Calculations on the reactant complex of the gas-phase oxidative addition MoCp(CO)(NO) + HCl → MoHCpCl(CO)(NO) (spin-zero state) with ωB97X-D3(BJ) yield a sum of Hirshfeld atomic charges Σq over the fragment from reactant 1 of -0.20 e.